Computed values

Task: estimate the HSE06-D3(BJ)//r2SCAN+rVV10 with a ωB97M-V cluster correction result for the etch step (*O)3Si(CH3) + HF(g) + NH3(g) → (*O)3SiF + CH4(g) + NH3(g) (HF replacing CH3, with NH3 as the proton's relay) on SiO2 (amorphous, Si-CH3 coverage 4.1 nm⁻²) (initial d(Si-O) = 1.62, 1.64, 1.67 Å and d(Si-C) = 1.85 Å at the reacting Si, 1.85 Å bond broken, cell area 1.45 nm²) (remark: not checked against measurements; one patch of a glass that a learned potential made; one site of one small amorphous model).
Answer: combined adsorption energy E_ads of both molecules in the pre-reaction complex (negative if favourable) -1.01 eV